Calculated properties

CuPN2 [P-4m2, No. 115] by DFT-r2SCAN → magnetization M 0.00 μB per atom